Relaxed structures from a DFT study of AlH(CH3) adsorbed on Al/Ni-terminated NiAl(110) precovered with 2.4 dmap per nm²

They can include metastable forms and reference structures, such as a clean host or a free molecule. Learned potentials proposed many of the starting structures, and made any amorphous part.

A slab (Al57C21H52N4Ni56O4), relaxed in rev-vdW-DF2 with the first 56 atoms held:
194
Lattice="14.112 0 0 -4.704 11.6418 0 0 0 25" pbc="T T F"
Ni 0 0 6
Ni 7.056 0 6
Al 4.704 0.832 6
Al 11.76 0.832 6
Ni 2.352 1.663 6
Ni 9.408 1.663 6
Al 0 2.495 6
Al 7.056 2.495 6
Ni 4.704 3.326 6
Ni 11.76 3.326 6
Al 2.352 4.158 6
Al 9.408 4.158 6
Ni 0 4.989 6
Ni 7.056 4.989 6
Al -2.352 5.821 6
Al 4.704 5.821 6
Ni 2.352 6.652 6
Ni 9.408 6.652 6
Al 0 7.484 6
Al 7.056 7.484 6
Ni -2.352 8.316 6
Ni 4.704 8.316 6
Al 2.352 9.147 6
Al 9.408 9.147 6
Ni 0 9.979 6
Ni 7.056 9.979 6
Al -2.352 10.81 6
Al 4.704 10.81 6
Ni 3.528 0 8.037
Ni 10.584 0 8.037
Al 1.176 0.832 8.037
Al 8.232 0.832 8.037
Ni 5.88 1.663 8.037
Ni 12.936 1.663 8.037
Al 3.528 2.495 8.037
Al 10.584 2.495 8.037
Ni 1.176 3.326 8.037
Ni 8.232 3.326 8.037
Al -1.176 4.158 8.037
Al 5.88 4.158 8.037
Ni 3.528 4.989 8.037
Ni 10.584 4.989 8.037
Al 1.176 5.821 8.037
Al 8.232 5.821 8.037
Ni -1.176 6.652 8.037
Ni 5.88 6.652 8.037
Al 3.528 7.484 8.037
Al 10.584 7.484 8.037
Ni 1.176 8.316 8.037
Ni 8.232 8.316 8.037
Al -1.176 9.147 8.037
Al 5.88 9.147 8.037
Ni -3.528 9.979 8.037
Ni 3.528 9.979 8.037
Al 1.176 10.81 8.037
Al 8.232 10.81 8.037
Al 4.676 0.802 10.022
Al 0.009 2.484 10.041
Al 7.039 2.486 10.044
Ni 4.706 3.318 10.008
Al 2.361 4.16 10.02
Al 9.419 4.176 10.05
Ni 0.008 5 9.999
Al 4.706 5.835 10.05
Al 7.064 7.489 10.034
Ni 0.005 9.961 10.036
Al -2.342 10.799 10.034
Ni 7.054 0.003 10.054
Al 11.77 0.817 10.061
Ni 2.344 1.651 10.058
Ni 9.378 1.667 10.062
Ni 11.745 3.345 10.053
Ni 7.064 4.992 10.103
Al -2.348 5.814 10.064
Ni 2.375 6.674 10.061
Ni 9.454 6.655 10.133
Al 0.001 7.481 10.069
Ni -2.355 8.273 10.078
Ni 4.703 8.33 10.099
Al 2.36 9.144 10.057
Al 9.407 9.153 10.082
Ni 7.029 9.963 10.073
Al 4.687 10.803 10.067
Ni 0.026 0.01 10.168
Ni 5.812 1.593 11.9
Ni 8.299 3.194 11.901
Ni 1.232 3.308 11.93
Ni 3.526 4.981 11.941
Ni 5.868 6.717 11.933
Ni -3.439 9.994 11.944
Ni 12.951 1.716 11.957
Ni -1.19 6.592 12.027
Ni 1.221 8.306 11.983
Ni 8.171 8.313 11.986
Ni 3.514 9.952 11.991
Ni -1.206 11.615 11.985
Ni 5.849 11.592 11.959
Al 10.622 2.433 12.106
Al 3.568 2.492 12.105
Al -1.07 4.123 12.078
Al 5.851 4.16 12.149
Ni 10.609 4.982 12.068
Al 1.17 5.802 12.094
Al 8.194 5.827 12.196
Al -1.142 9.114 12.173
Al 1.167 10.77 12.155
Al 8.237 10.788 12.238
Al 8.19 0.793 12.383
Al 10.52 7.598 12.435
Al 3.525 7.447 12.477
Al 1.255 0.89 12.582
Al 5.867 9.15 12.681
O 7.334 4.248 13.418
O 13.863 0.174 13.624
H 10.35 4.635 13.552
Al -2.254 5.733 14.059
O 10.77 7.181 14.339
H 3.698 5.024 14.53
O 5.716 9.337 14.452
H 5.739 1.584 14.595
H 9.254 2.859 14.647
H 1.609 5.989 14.645
N 7.842 1.301 14.683
H 1.748 3.69 14.675
H 3.345 2.914 14.811
C 7.355 3.851 14.818
H 5.187 5.921 14.821
N 3.418 7.08 14.806
H 1.405 7.748 14.806
H 9.088 9.258 14.806
H 11.789 1.358 14.924
N 1.705 1.603 14.93
H 3.847 10.976 14.947
C 13.686 0.364 15.05
H 9.795 0.579 14.986
H -0.169 2.486 14.993
H 1.566 11.579 14.976
H 3.532 0.589 15.084
C 8.268 2.659 15.101
H 6.313 3.604 15.091
C 4.138 5.837 15.124
C 1.996 6.888 15.148
H -2.422 9.386 15.073
H 6.968 11.223 15.084
C 6.482 1.001 15.158
C 2.314 2.905 15.197
H 8.312 7.734 15.205
C 8.774 0.346 15.302
H -0.176 9.638 15.315
H -2.6 11.221 15.32
C 12.225 0.473 15.415
C 0.334 1.613 15.441
H 8.89 5.245 15.437
H 7.245 5.925 15.411
H 3.332 9.09 15.381
C 2.53 0.559 15.536
H 5.993 7.593 15.516
C 9.081 8.44 15.54
H 12.276 3.692 15.555
C 10.442 7.777 15.607
C 3.917 8.195 15.648
C 5.412 8.537 15.555
H 9.421 11.126 15.552
C -1.818 4.778 15.74
C 7.832 5.031 15.654
C -2.594 8.789 15.985
H -0.824 5.037 16.139
H 6.395 1.205 16.246
H 8.41 2.634 16.203
H 4.066 5.61 16.209
H 1.88 6.752 16.243
H 2.339 3.109 16.288
H 10.411 6.957 16.349
C -0.292 9.277 16.35
H 8.703 0.395 16.409
N -1.311 8.233 16.399
H 12.112 0.575 16.508
H 0.319 1.731 16.547
H 11.555 4.975 16.536
H 8.806 8.833 16.53
H 2.608 0.693 16.636
H 7.724 4.823 16.73
H 3.681 7.936 16.703
H 0.672 8.876 16.693
H -2.996 9.47 16.776
H 6.837 9.614 16.789
C 5.805 9.252 16.856
H -0.55 10.143 17.004
H 5.152 10.118 17.043
C -1.376 7.666 17.739
H 5.728 8.569 17.716
H -2.138 6.878 17.793
H -0.408 7.213 17.997
H -1.617 8.44 18.505

A slab (Al57C21H52N4Ni56O4), relaxed in rev-vdW-DF2 with the first 56 atoms held:
194
Lattice="14.112 0 0 -4.704 11.6418 0 0 0 25" pbc="T T F"
Ni 0 0 6
Ni 7.056 0 6
Al 4.704 0.832 6
Al 11.76 0.832 6
Ni 2.352 1.663 6
Ni 9.408 1.663 6
Al 0 2.495 6
Al 7.056 2.495 6
Ni 4.704 3.326 6
Ni 11.76 3.326 6
Al 2.352 4.158 6
Al 9.408 4.158 6
Ni 0 4.989 6
Ni 7.056 4.989 6
Al -2.352 5.821 6
Al 4.704 5.821 6
Ni 2.352 6.652 6
Ni 9.408 6.652 6
Al 0 7.484 6
Al 7.056 7.484 6
Ni -2.352 8.316 6
Ni 4.704 8.316 6
Al 2.352 9.147 6
Al 9.408 9.147 6
Ni 0 9.979 6
Ni 7.056 9.979 6
Al -2.352 10.81 6
Al 4.704 10.81 6
Ni 3.528 0 8.037
Ni 10.584 0 8.037
Al 1.176 0.832 8.037
Al 8.232 0.832 8.037
Ni 5.88 1.663 8.037
Ni 12.936 1.663 8.037
Al 3.528 2.495 8.037
Al 10.584 2.495 8.037
Ni 1.176 3.326 8.037
Ni 8.232 3.326 8.037
Al -1.176 4.158 8.037
Al 5.88 4.158 8.037
Ni 3.528 4.989 8.037
Ni 10.584 4.989 8.037
Al 1.176 5.821 8.037
Al 8.232 5.821 8.037
Ni -1.176 6.652 8.037
Ni 5.88 6.652 8.037
Al 3.528 7.484 8.037
Al 10.584 7.484 8.037
Ni 1.176 8.316 8.037
Ni 8.232 8.316 8.037
Al -1.176 9.147 8.037
Al 5.88 9.147 8.037
Ni -3.528 9.979 8.037
Ni 3.528 9.979 8.037
Al 1.176 10.81 8.037
Al 8.232 10.81 8.037
Ni 7.037 0.012 10.023
Al 4.684 0.818 10.032
Ni 4.707 3.319 10.007
Al 2.37 4.173 10.042
Ni 0.015 5.011 10.006
Al 4.688 5.821 10.015
Ni 2.358 6.668 10.042
Al 7.064 7.488 10.039
Al 2.348 9.141 10.04
Ni 0.005 9.974 10.031
Ni 7.044 9.973 10.039
Al -2.342 10.807 10.03
Al 4.682 10.8 10.049
Al 11.764 0.819 10.074
Ni 2.34 1.659 10.067
Ni 9.382 1.667 10.054
Al 0.011 2.493 10.05
Al 7.045 2.491 10.058
Ni 11.752 3.332 10.086
Al 9.418 4.172 10.089
Ni 7.074 4.977 10.093
Al 11.76 5.809 10.077
Ni 9.453 6.649 10.133
Al 0.002 7.491 10.068
Ni -2.357 8.278 10.08
Al 9.414 9.151 10.07
Ni 0.018 0.017 10.154
Ni 4.686 8.322 10.151
Ni 5.822 1.62 11.936
Ni 1.236 3.321 11.944
Ni 5.826 6.637 11.857
Ni -3.459 10.027 11.937
Ni 3.44 9.977 11.943
Ni 12.937 1.748 11.977
Ni 8.271 3.177 11.968
Ni 3.555 5.072 11.986
Ni -1.177 6.62 12.023
Ni 1.243 8.317 11.985
Ni 8.211 8.3 11.986
Ni -1.194 11.631 11.976
Ni 5.818 11.575 11.964
Al 10.59 2.445 12.114
Al 3.565 2.533 12.098
Al -1.069 4.151 12.082
Ni 10.611 5.013 12.133
Al 1.181 5.818 12.119
Al 8.202 0.77 12.24
Al 5.839 4.162 12.154
Al 8.194 5.823 12.209
Al -1.142 9.141 12.157
Al 1.149 10.801 12.185
Al 8.209 10.761 12.208
Al 5.867 9.141 12.335
Al 10.555 7.632 12.467
Al 1.254 0.881 12.573
Al 3.512 7.476 12.758
O 7.287 4.434 13.428
O 13.648 0.357 13.519
H 10.326 4.787 13.646
O 4.913 8.382 13.826
Al -2.215 5.789 14.074
O 10.979 7.352 14.409
H 2.218 3.308 14.705
H 0.735 7.72 14.707
H 11.288 0.426 14.771
N 1.689 1.281 14.837
H 5.604 1.942 14.781
H 11.879 2.098 14.849
H 3.593 2.176 14.768
H 8.438 8.02 14.81
C 13.432 0.591 14.932
H 0.084 2.584 14.927
C 7.042 4.301 14.859
H 1.593 5.494 14.888
H 9.404 9.477 14.912
H 5.981 4.004 14.964
H 6.684 6.424 14.96
H 3.869 9.73 14.984
H -3.095 10.831 15.048
H -1.469 11.517 15.005
H 3.337 5.218 15.137
N 2.76 7.24 15.075
C 4.578 8.891 15.127
H 1.759 9.109 15.117
C 12.034 1.08 15.242
N 7.657 1.858 15.223
C 2.592 2.387 15.17
H 8.984 3.471 15.216
H 6.386 10.061 15.26
C 2.217 0.032 15.393
H 6.181 0.388 15.381
C 0.357 1.608 15.36
C 2.483 5.844 15.434
C 1.564 8.053 15.35
H 8.896 11.272 15.448
C 6.285 1.477 15.508
C 7.941 3.26 15.514
C 7.242 5.656 15.514
H 8.309 5.923 15.501
C 9.154 8.552 15.45
H -0.902 4.148 15.588
H 9.612 1.325 15.739
C 10.414 7.743 15.68
H 3.749 11.616 15.678
C -1.612 4.966 15.769
H -2.075 9.126 15.781
H 4.639 6.925 15.942
C 3.904 7.74 15.851
C 5.803 9.368 15.881
C 8.584 1.025 15.969
H 6.447 8.519 16.147
H 10.163 6.816 16.228
H 11.878 1.089 16.334
H 2.665 2.512 16.27
H 11.662 4.547 16.355
H -1.114 5.727 16.39
H 1.275 7.946 16.413
H 8.682 8.804 16.412
H 2.229 0.063 16.501
H 0.374 1.701 16.466
H 5.976 1.747 16.547
H 2.292 5.744 16.522
C -2.697 8.575 16.503
H 7.871 3.433 16.618
H 6.9 5.639 16.562
H 5.509 9.89 16.806
H 3.589 8.035 16.873
H 8.431 1.113 17.072
H -3.279 9.331 17.089
H -0.327 9.349 17.195
N -1.799 7.861 17.404
H 10.94 6.388 18.047
C -0.864 8.811 17.989
C -2.513 7.162 18.462
H -0.13 8.282 18.615
H -1.38 9.568 18.627
H -1.791 6.663 19.123
H -3.131 7.857 19.079

A slab (Al57C21H52N4Ni56O4), relaxed in rev-vdW-DF2 with the first 56 atoms held:
194
Lattice="14.112 0 0 -4.704 11.6418 0 0 0 25" pbc="T T F"
Ni 0 0 6
Ni 7.056 0 6
Al 4.704 0.832 6
Al 11.76 0.832 6
Ni 2.352 1.663 6
Ni 9.408 1.663 6
Al 0 2.495 6
Al 7.056 2.495 6
Ni 4.704 3.326 6
Ni 11.76 3.326 6
Al 2.352 4.158 6
Al 9.408 4.158 6
Ni 0 4.989 6
Ni 7.056 4.989 6
Al -2.352 5.821 6
Al 4.704 5.821 6
Ni 2.352 6.652 6
Ni 9.408 6.652 6
Al 0 7.484 6
Al 7.056 7.484 6
Ni -2.352 8.316 6
Ni 4.704 8.316 6
Al 2.352 9.147 6
Al 9.408 9.147 6
Ni 0 9.979 6
Ni 7.056 9.979 6
Al -2.352 10.81 6
Al 4.704 10.81 6
Ni 3.528 0 8.037
Ni 10.584 0 8.037
Al 1.176 0.832 8.037
Al 8.232 0.832 8.037
Ni 5.88 1.663 8.037
Ni 12.936 1.663 8.037
Al 3.528 2.495 8.037
Al 10.584 2.495 8.037
Ni 1.176 3.326 8.037
Ni 8.232 3.326 8.037
Al -1.176 4.158 8.037
Al 5.88 4.158 8.037
Ni 3.528 4.989 8.037
Ni 10.584 4.989 8.037
Al 1.176 5.821 8.037
Al 8.232 5.821 8.037
Ni -1.176 6.652 8.037
Ni 5.88 6.652 8.037
Al 3.528 7.484 8.037
Al 10.584 7.484 8.037
Ni 1.176 8.316 8.037
Ni 8.232 8.316 8.037
Al -1.176 9.147 8.037
Al 5.88 9.147 8.037
Ni -3.528 9.979 8.037
Ni 3.528 9.979 8.037
Al 1.176 10.81 8.037
Al 8.232 10.81 8.037
Ni 7.036 0.013 10.023
Al 4.683 0.818 10.032
Ni 4.707 3.32 10.007
Al 2.37 4.173 10.042
Ni 0.015 5.012 10.006
Al 4.689 5.821 10.014
Ni 2.358 6.669 10.042
Al 7.064 7.488 10.04
Al 2.348 9.141 10.04
Ni 0.004 9.975 10.031
Ni 7.044 9.973 10.039
Al -2.342 10.808 10.03
Al 4.681 10.8 10.049
Al 11.764 0.82 10.074
Ni 2.34 1.659 10.067
Ni 9.381 1.668 10.053
Al 0.011 2.494 10.05
Al 7.045 2.491 10.058
Ni 11.752 3.332 10.086
Al 9.418 4.172 10.089
Ni 7.074 4.977 10.094
Al 11.76 5.81 10.077
Ni 9.454 6.649 10.133
Al 0.002 7.491 10.068
Ni -2.357 8.279 10.081
Al 9.414 9.152 10.07
Ni 0.018 0.017 10.154
Ni 4.686 8.323 10.15
Ni 5.822 1.621 11.936
Ni 1.237 3.322 11.943
Ni 5.825 6.636 11.858
Ni -3.459 10.028 11.938
Ni 3.439 9.977 11.944
Ni 12.935 1.749 11.977
Ni 8.271 3.178 11.967
Ni 3.555 5.072 11.985
Ni -1.176 6.622 12.022
Ni 1.244 8.317 11.986
Ni 8.213 8.3 11.986
Ni -1.195 11.632 11.977
Ni 5.818 11.577 11.963
Al 10.589 2.447 12.113
Al 3.565 2.533 12.097
Al -1.068 4.152 12.082
Ni 10.612 5.016 12.133
Al 1.181 5.819 12.119
Al 8.202 0.771 12.24
Al 5.839 4.162 12.156
Al 8.195 5.823 12.209
Al -1.142 9.142 12.158
Al 1.149 10.801 12.185
Al 8.21 10.761 12.208
Al 5.87 9.143 12.329
Al 10.555 7.633 12.469
Al 1.253 0.882 12.572
Al 3.514 7.476 12.758
O 7.289 4.437 13.43
O 13.643 0.363 13.517
H 10.33 4.785 13.646
O 4.919 8.386 13.82
Al -2.212 5.79 14.075
O 10.982 7.352 14.41
H 2.214 3.312 14.701
H 0.75 7.716 14.709
H 11.281 0.435 14.767
N 1.683 1.287 14.836
H 5.596 1.965 14.781
H 11.874 2.107 14.844
H 3.587 2.18 14.77
H 8.448 8.024 14.822
C 13.426 0.599 14.93
H 0.078 2.591 14.921
C 7.053 4.308 14.863
H 1.608 5.49 14.888
H 9.413 9.482 14.921
H 5.99 4.023 14.976
H 6.718 6.434 14.964
H 3.877 9.728 14.985
H -1.476 11.522 15.009
H 3.353 5.213 15.127
N 2.775 7.236 15.072
C 4.589 8.891 15.123
H 1.773 9.104 15.123
H -3.103 10.838 15.051
C 12.028 1.089 15.238
N 7.648 1.859 15.222
C 2.586 2.393 15.169
H 8.989 3.46 15.211
H 6.395 10.064 15.249
C 2.209 0.039 15.395
H 6.156 0.405 15.382
C 0.35 1.616 15.357
C 2.5 5.84 15.43
C 1.579 8.047 15.352
H 8.888 11.28 15.447
C 6.272 1.492 15.508
C 7.946 3.259 15.513
C 7.273 5.661 15.515
H 8.343 5.917 15.491
C 9.167 8.556 15.46
H -0.904 4.149 15.597
H 9.597 1.304 15.739
C 10.429 7.749 15.684
H 3.72 11.609 15.678
C -1.61 4.971 15.772
C 3.921 7.736 15.846
H -2.065 9.137 15.766
H 4.658 6.922 15.931
C 5.816 9.371 15.873
C 8.566 1.016 15.969
H 6.462 8.524 16.138
H 10.182 6.825 16.239
H 11.871 1.099 16.33
H 2.656 2.52 16.268
H 11.664 4.561 16.363
H -1.105 5.734 16.387
H 1.292 7.935 16.415
H 8.698 8.808 16.424
H 2.22 0.071 16.503
H 0.366 1.712 16.462
H 5.966 1.767 16.547
H 2.315 5.738 16.519
C -2.678 8.586 16.495
H 7.881 3.432 16.617
H 6.941 5.65 16.565
H 5.523 9.893 16.797
H 3.608 8.026 16.871
H 8.414 1.106 17.071
H -3.257 9.342 17.084
H -0.305 9.374 17.163
N -1.768 7.88 17.391
C -0.834 8.838 17.964
H 10.983 6.405 18.054
C -2.471 7.184 18.459
H -0.093 8.317 18.588
H -1.349 9.597 18.601
H -1.74 6.692 19.117
H -3.086 7.88 19.078

A slab (Al56C20H48N4Ni56O4), relaxed in rev-vdW-DF2 with the first 56 atoms held:
188
Lattice="14.112 0 0 -4.704 11.6418 0 0 0 25" pbc="T T F"
Ni 0 0 6
Ni 7.056 0 6
Al 4.704 0.832 6
Al 11.76 0.832 6
Ni 2.352 1.663 6
Ni 9.408 1.663 6
Al 0 2.495 6
Al 7.056 2.495 6
Ni 4.704 3.326 6
Ni 11.76 3.326 6
Al 2.352 4.158 6
Al 9.408 4.158 6
Ni 0 4.989 6
Ni 7.056 4.989 6
Al -2.352 5.821 6
Al 4.704 5.821 6
Ni 2.352 6.652 6
Ni 9.408 6.652 6
Al 0 7.484 6
Al 7.056 7.484 6
Ni -2.352 8.316 6
Ni 4.704 8.316 6
Al 2.352 9.147 6
Al 9.408 9.147 6
Ni 0 9.979 6
Ni 7.056 9.979 6
Al -2.352 10.81 6
Al 4.704 10.81 6
Ni 3.528 0 8.037
Ni 10.584 0 8.037
Al 1.176 0.832 8.037
Al 8.232 0.832 8.037
Ni 5.88 1.663 8.037
Ni 12.936 1.663 8.037
Al 3.528 2.495 8.037
Al 10.584 2.495 8.037
Ni 1.176 3.326 8.037
Ni 8.232 3.326 8.037
Al -1.176 4.158 8.037
Al 5.88 4.158 8.037
Ni 3.528 4.989 8.037
Ni 10.584 4.989 8.037
Al 1.176 5.821 8.037
Al 8.232 5.821 8.037
Ni -1.176 6.652 8.037
Ni 5.88 6.652 8.037
Al 3.528 7.484 8.037
Al 10.584 7.484 8.037
Ni 1.176 8.316 8.037
Ni 8.232 8.316 8.037
Al -1.176 9.147 8.037
Al 5.88 9.147 8.037
Ni -3.528 9.979 8.037
Ni 3.528 9.979 8.037
Al 1.176 10.81 8.037
Al 8.232 10.81 8.037
Al 4.687 0.829 10.028
Al 11.767 0.841 10.05
Ni 2.341 1.671 10.03
Al 0.003 2.508 10.033
Ni 11.756 3.356 10.02
Al 9.379 4.146 10.015
Al 4.68 5.839 10.048
Ni 9.428 6.663 10.031
Al 2.364 9.143 10.04
Al 9.396 9.178 10.04
Ni 0.024 9.982 9.992
Al -2.338 10.829 10.017
Ni 7.062 0.022 10.059
Ni 9.374 1.656 10.067
Al 7.042 2.497 10.089
Ni 4.711 3.335 10.092
Al 2.326 4.158 10.053
Ni -0.042 4.987 10.077
Ni 7.03 4.981 10.093
Al -2.351 5.832 10.094
Ni 2.361 6.664 10.056
Al -0.003 7.479 10.065
Al 7.055 7.495 10.052
Ni -2.356 8.29 10.077
Ni 4.715 8.323 10.127
Ni 7.034 9.979 10.088
Al 4.694 10.805 10.064
Ni 0.015 0.034 10.17
Ni 5.783 1.565 11.946
Ni 12.946 1.78 11.922
Ni 10.493 4.926 11.903
Ni -3.449 9.989 11.879
Ni 5.887 11.633 11.943
Ni 3.49 0.024 11.958
Ni 1.111 3.276 11.988
Ni 8.312 3.323 11.987
Ni 3.49 5.001 11.966
Ni -1.142 6.659 12.034
Ni 5.847 6.679 11.95
Ni 1.208 8.336 11.96
Ni 8.225 8.39 11.956
Ni 3.509 9.944 11.963
Al 3.457 2.505 12.138
Al 10.601 2.474 12.107
Al 1.161 5.813 12.098
Al 8.224 5.912 12.117
Al -1.12 9.209 12.086
Al 1.168 10.787 12.123
Al 5.788 4.263 12.216
Al 10.513 7.558 12.218
Al 8.252 10.859 12.288
Al 8.241 0.77 12.364
Al -1.209 4.192 12.402
Al 3.498 7.465 12.46
Al 5.879 9.173 12.533
Al 1.185 0.808 12.558
O 6.729 3.297 13.457
O -2.508 7.217 13.654
O 13.957 0 13.754
O 5.869 9.14 14.325
H 10.554 5.6 14.409
H 2.802 5.232 14.587
H 5.805 7.105 14.615
N 8.103 0.97 14.675
H 9.016 2.84 14.683
H 0.36 3.075 14.738
H 1.167 7.08 14.682
H 6.006 0.699 14.804
H 10.207 0.839 14.783
H 12.128 2.419 14.805
N -1.273 4.396 14.757
C 11.257 6.387 14.764
H 4.682 10.918 14.808
H -0.744 11.056 14.761
C 6.941 3.247 14.863
H 0.792 4.784 14.905
N 3.257 7.273 14.906
H -2.213 10.088 14.922
H 2.271 10.855 14.894
H 3.91 1.771 15.044
H 10.868 3.665 14.956
H 1.727 8.729 14.958
H 8.162 5.035 15.055
H 4.464 5.546 15.074
H -0.756 6.405 15.108
H 9.741 10.122 15.065
C 9.37 11.164 15.112
C 6.928 0.264 15.213
C 9.327 0.309 15.173
N 2.233 0.528 15.188
C 8.142 2.365 15.161
C 0.071 4.021 15.218
H 6.423 5.325 15.213
C 3.426 5.851 15.247
C 5.652 8.049 15.185
H 6.024 2.833 15.329
C 11.887 3.393 15.257
C -1.598 5.73 15.322
C 1.888 7.683 15.252
H 7.278 10.598 15.252
C -1.676 10.953 15.334
H 9.707 7.761 15.354
H 2.414 2.604 15.513
C 7.224 4.622 15.461
C 2.995 1.682 15.649
C 4.207 8.077 15.704
H 3.869 9.123 15.691
C 10.558 7.24 15.816
C 8.02 11.19 15.805
C 0.95 0.405 15.865
H 12.363 0.584 15.898
H 0.508 1.408 15.959
H 7.665 8.128 15.973
H -2.863 7.997 16.222
H 6.916 0.315 16.32
H 9.343 0.325 16.282
H 8.304 2.353 16.259
H 0.092 3.923 16.323
H 3.16 5.674 16.311
H 1.704 7.559 16.339
H 11.94 3.321 16.362
H -1.677 5.62 16.424
C 6.635 8.079 16.352
H -1.437 10.76 16.405
H 7.308 4.557 16.558
H 10.184 6.62 16.647
H 3.283 1.591 16.721
H 4.155 7.725 16.757
H 8.111 10.767 16.819
H 1.073 0.002 16.898
H 6.53 7.177 16.976
H 6.457 8.96 16.989
